tetragonal IrNiIn4 [P4/mmm, tetragonal] / HSE06 hybrid DFT / incompressibility 101 GPa
orthorhombic LaBiAl2O6 [Imm2, orthorhombic], uniaxial [100] strain of +3% / r2SCAN meta-GGA / lowest ω_opt(Γ) (< 0 if imaginary) 34.18 1/cm
Cu2HgSiS4 [Pc] / r2SCAN meta-GGA / electron band mass 0.19 m_e
rhombohedral La2AlInO6 [R-3, rhombohedral] / r²SCAN+D4 (remark: doubtful) / harmonic mean of the directional hole effective masses 1.519 m_e
Bi2PS [R-3m], on the lattice of Bi2AsS / MS-B86bl / density of states within about 0.2 eV of the Fermi energy 0.470 states/eV per atom / average Fermi velocity 8.399 10⁵ m/s
rhombohedral Cu2STe [R3m, rhombohedral] / DFT (PBEsol) / volume 20.0 A^3/atom
trigonal WMo5N3 [P3m1, trigonal] / optB88-vdW / density of states within about 0.2 eV of the Fermi energy 0.564 states/eV per atom
ScAlN2 [R-3m], +1% biaxial strain in the (0001) plane / MACE-MPA-0 (machine-learned potential) / volume 10.2 A^3/atom
cubic ScPdCoIn [F-43m, cubic] / r2SCAN meta-GGA / enthalpy of formation -0.58 eV per atom
monoclinic AlB5Sb5As [Pm, monoclinic] / DFT (PBEsol) / longitudinal acoustic velocity (polycrystalline average) 5.824 km/s / transverse wave speed c_T in a polycrystalline solid 3.564 km/s / Debye temperature from elastic constants 441.3 K
cubic Rb2AgInCl6 [Fm-3m, cubic], in the unit cell of Rb2AgGaCl6 / vdW-DF2 / computed smallest valence-to-conduction band gap at the same k-point 0.852 eV
orthorhombic MgPtO3 [Cmcm, orthorhombic] / DFT-LDA / electron band mass 1.20 m_e